Simulation summary

| Formula | Symmetry | Case | measured | Functional | Remark | Result |
|---|---|---|---|---|---|---|
| NbOClBr2 | C2 | - | - | HSE06+D3(BJ) | - | wavenumber of the lowest-lying optical phonon at the Brillouin zone centre (negative if imaginary) 41.41 cm⁻¹ |
| BaCaSe6 | Amm2 | - | - | HSE12s | - | computed band gap 0.98 eV |
| EuSb2O4I | P4/mmm | - | - | HSE | doubtful | computed band gap 1.44 eV |
| Hf3B4 | Immm | - | - | r2SCAN-L | - | formation energy per atom -0.85 eV per atom |
| Ta3V2W | Cmmm | - | - | r²SCAN | - | density ρ 14.21 g/cc; average nearest-neighbour interatomic distance 2.721 Å; unit-cell edge length a 4.493 Å; unit-cell parameter b 13.54 Å; lattice constant c 3.183 Å; mean distance between the vanadium site and the 8 closest atoms 2.754 Å |
| Pb3ZnSTe3 | R3m | - | - | PET-OMAD-S (machine-learned potential) | - | B0 47 GPa |
| MnIn | P6/mmm | +2% uniaxial strain along [11-20], other dimensions held | - | r²SCAN | - | net spin moment 1.84 Bohr magnetons per atom |
| TiRuFeGe | F-43m | uniaxial strain ε = +1.5% along [001] | - | HISS | - | computed lowest direct band-gap energy E_dir 2.003 eV; strain energy per atom 3.184 meV atom⁻¹; uniaxial normal stress (compression negative) 5.315 GPa |
| Sr4As2ClBr | P2/m | under biaxial strain of +1% in the (100) plane | - | r2SCAN+D4 | - | one-third of the trace of the high-frequency dielectric tensor 5.031; directionally averaged long-wavelength refractive index 2.243 |
| Ca3Sn2PbS6 | C2/m | - | - | r²SCAN | - | mean distance between the sulfur site and the 6 closest atoms 2.896 Å |
| CsRbGaInO4 | P2/m | - | - | GGA-PBEsol | - | isotropic aggregate VS 2.595 km/s; elastic Debye temperature θD 350.8 K |
| Ga3Al2P2Sb3 | R3m | under biaxial strain of +0.5% in the (0001) plane | - | SCAN | - | computed lowest direct band-gap energy E_dir 0.481 eV |
| Zr3Ti6CN2 | C2/m | +2.4% (001) biaxial strain, out-of-plane dimension fixed | - | GGA-PBEsol | - | density of electronic states g(E) within roughly 0.4 eV on either side of the Fermi level 0.745 states/eV per atom; strain energy per atom 17.11 meV atom⁻¹; half-trace of the in-plane stress tensor (compression negative) 7.232 GPa |
| LaScPtSi2 | I-4m2 | - | - | r²SCAN | - | density of electronic states g(E) within roughly 0.2 eV on either side of the Fermi level 0.280 states/eV per atom; unscreened plasma energy averaged over polarisation directions 2.261 eV; in-plane Drude plasma frequency 2.305 eV; c-axis unscreened plasma energy 2.171 eV; direction-averaged ρλ 41.20 10⁻¹⁶ Ω m²; in-plane ρλ product 40.45 10⁻¹⁶ Ω m² |
| Ga4AlP3As2 | R3m | - | - | PET-MAD-S 1.6 (machine-learned potential) | - | C44 39.65 GPa; Poisson's ratio νH in the Hill approximation 0.242; theoretical Vickers hardness (Hv, empirical model) 6.791 GPa; polycrystalline longitudinal elastic wave velocity vl 5.558 km/s; isotropic aggregate VS 3.243 km/s; elastic Debye temperature θD 386.3 K |
| KRbTe | F-43m | - | - | PET-OMAD-S (machine-learned potential) | - | wavenumber of the lowest-lying optical phonon at the Brillouin zone centre (negative if imaginary) 84.72 cm⁻¹ |
| Zr2TaNbGe2 | Immm | - | - | r2SCAN+SOC | - | atomic volume 18.6 Å³/atom |
| ZrIn2Ga | I4/mmm | at 1.5 GPa | - | TPSS | - | atomic volume 20.2 Å³/atom |
| ZnSnF6 | R-3 | +3% biaxial strain in the (0001) plane | - | GGA-PBEsol | - | computed band gap 3.71 eV |
| Li2CdPbO4 | I-42m | - | - | GGA-PBEsol | - | formation energy per atom -1.34 eV per atom |
| CaAlSi | I4_1md | - | - | SevenNet-l3i5 (machine-learned potential) | without LO-TO splitting | ω_max(Γ) 397 cm⁻¹ |
| CoIr3 | P4/mmm | - | - | LDA (VWN) | - | density of electronic states g(E) within roughly 0.4 eV on either side of the Fermi level 1.363 states/eV per atom; maximum site-projected spin moment 0.570 μB |
| ZnCd2STe2 | C222 | - | - | GGA-PBEsol | - | density ρ 6.235 g/cc; average nearest-neighbour interatomic distance 2.609 Å; unit-cell edge length a 4.483 Å; unit-cell parameter b 7.097 Å; lattice constant c 9.667 Å; mean distance between the zinc site and the 4 closest atoms 2.637 Å |
| AuSeCl | P-1 | at the lattice parameters of AuSCl | - | r2SCAN+D3(BJ) | - | average nearest-neighbour interatomic distance 2.341 Å; mean distance between the selenium site and the 3 closest atoms 2.397 Å |
| TiSiO4 | P2/c | - | - | PET-OMat-S (machine-learned potential) | without LO-TO splitting | ω_max(Γ) 826 cm⁻¹ |
| Rb2LiIrCl6 | I4/m | - | - | LDA | - | computed band gap 1.33 eV |
| boron nitride | P-6m2 | at 4.5 GPa | - | r2SCAN+rVV10 | - | relative volume change -7.621 % |
| BaZnIn3 | I-4m2 | - | - | r²SCAN | - | density of electronic states g(E) within roughly 0.2 eV on either side of the Fermi level 0.338 states/eV per atom; unscreened plasma energy averaged over polarisation directions 4.586 eV; in-plane Drude plasma frequency 4.958 eV; c-axis unscreened plasma energy 3.733 eV; direction-averaged ρλ 19.29 10⁻¹⁶ Ω m²; in-plane ρλ product 17.18 10⁻¹⁶ Ω m² |
| Nb3Co | Pm-3n | - | - | HSE | - | computed band gap 0.00 eV |
| HfRh2Ni | P4/mmm | - | - | r²SCAN | - | wavenumber of the lowest-lying optical phonon at the Brillouin zone centre (negative if imaginary) 134.4 cm⁻¹ |
| BaBeSbH | P3m1 | - | - | TASK | - | CBM effective mass 0.55 mₑ |
| Zn2STe | R3m | - | ZnS0.5Te0.5 (alloy): band gap = 2.36 eV | DD-r2SCANH | - | computed band gap 1.57 eV |